crystal	space group	case	functional	work function [eV]
V2Cr2C3	C2/m, #12	(201) slab	r2SCAN	4.12
Mg7Pd2Ga2	C2/m	(001) surface	r2SCAN	3.62
LaMoGe3	P63/mmc	(21-30) surface	r2SCAN	4.15
CaPt2AlSi	P4/nmm	(103) surface	r2SCAN	3.88